{"compound": "titanium manganese carbide TiMn2C", "space_group": "I4/mmm", "method": "DFT-r2SCAN", "volume per atom [Å³/atom]": 12}
{"compound": "TiTa3C", "space_group": "Pm", "method": "DFT-r2SCAN", "volume per atom [Å³/atom]": 15}
{"compound": "ZrTiVO6", "space_group": "P21/c", "method": "r2SCAN+U", "volume per atom [Å³/atom]": 10}
{"compound": "La2Ge2VN5", "space_group": "P-1", "method": "DFT-r2SCAN", "volume per atom [Å³/atom]": 16}
{"compound": "calcium palladium zirconium oxide Ca2PdZrO6", "space_group": "P2_1", "method": "DFT-r2SCAN", "volume per atom [Å³/atom]": 12}
{"compound": "Mn2FeRuO6", "space_group": "R3", "method": "r2SCAN+U", "volume per atom [Å³/atom]": 11}
{"compound": "iron niobium oxide FeNb11O12", "space_group": "I4/mmm", "method": "DFT-r2SCAN", "volume per atom [Å³/atom]": 12}
{"compound": "LiHgBi", "space_group": "Pnma", "method": "r2SCAN+D4", "volume per atom [Å³/atom]": 26}
{"compound": "gallium molybdenum oxide GaMoO2", "space_group": "P2_1/m", "method": "DFT-r2SCAN", "volume per atom [Å³/atom]": 12}
{"compound": "Mn3P2 (manganese(II) phosphide)", "space_group": "R32", "method": "DFT-r2SCAN", "volume per atom [Å³/atom]": 18}
{"compound": "BeP", "space_group": "P42/mnm", "method": "r2SCAN+rVV10", "volume per atom [Å³/atom]": 14}
{"compound": "K3Ta2TcO8F", "space_group": "Cmcm", "method": "DFT-r2SCAN", "volume per atom [Å³/atom]": 13}
{"compound": "MoGe3P5", "space_group": "P6_3/mmc", "method": "r2SCAN+rVV10", "volume per atom [Å³/atom]": 20}
{"compound": "gold vanadium oxide Au3VO4", "space_group": "P-3m1", "method": "DFT-r2SCAN", "volume per atom [Å³/atom]": 18}
{"compound": "half-Heusler HfPtGe", "method": "DFT-r2SCAN", "volume per atom [Å³/atom]": 19}
{"compound": "gallium aluminum oxide Ga3Al5O12", "space_group": "P-1", "system": "non-spin-polarized", "method": "r2SCANh", "volume per atom [Å³/atom]": 9}